Simulation summary

crystal, space group, case, functional, remark, work function Φ [eV]
MgAu2Sn, "Fm-3m, #225", "(110)-oriented surface, film 7.1 angstroms in thickness", DFT-HSE06, doubtful, 4.44
Cu7GaSi2, "I4/mmm, #139", "(100)-oriented surface, film 7.9 angstroms in thickness", BEEF-vdW, -, 4.85